Calculated properties

Within DFT-PBEsol, the (112̄0) Ba₂PdGe surface (R3m, No. 160) (t_film = 9.0 Å) is found to have an electron work function of 2.69 eV.
Within MS-PBEl, the (001) AgAl surface (Fd3̄m, No. 227) (t_film = 10.0 Å) is found to have an electron work function of 4.33 eV.
the (112̄0) BaLaAu₄ surface (P6/mmm, No. 191) (t_film = 9.5 Å) was studied in DFT-r2SCAN, where its electron work function equals 3.34 eV.
Within DFT-PBEsol, a film, in (110) orientation, of MnPt₂Al (thickness ≈ 12 Å, Ga substituted for the outermost Al) is found to have an electron work function of 4.67 eV.
Within r²SCAN+SOC, the (110) W₂MoGe₂Si₄ surface (I4mm, No. 107) (t_film = 9.1 Å) is found to have an electron work function of 4.26 eV.
The (10-10) surface of Mg3Y3Au2Ga (P-62m) (13.1 Å film) was studied in DFT-r2SCAN, where its electron work function equals 3.28 eV.
Within DFT-HSE06, the (001) Ca₄IrZn surface (C2/c, No. 15) (t_film = 8.2 Å) is found to have an electron work function of 2.91 eV.
the (110) LaYAgZn surface (P4mm, No. 99) (t_film = 5.1 Å) was studied in DFT-r2SCAN, where its electron work function equals 2.97 eV.
Within BLYP, the (001) surface of LaAuZn2 (Cmcm) (13.5 Å film) is found to have an electron work function of 3.02 eV.
Within DFT-PBEsol, the (10-10) surface of YCuZn (P-62m) (18.3 Å film) is found to have an electron work function of 3.27 eV.
the (101) Ru₄FeIr₄ surface (I4/mmm, No. 139) (t_film = 13.6 Å) was studied in DFT-r2SCAN (remark: doubtful), where its electron work function equals 4.92 eV.
Within DFT-r2SCAN, the (11-20) surface of TaMo2CN2 (P-6m2) (8.7 Å film) is found to have an electron work function of 4.49 eV.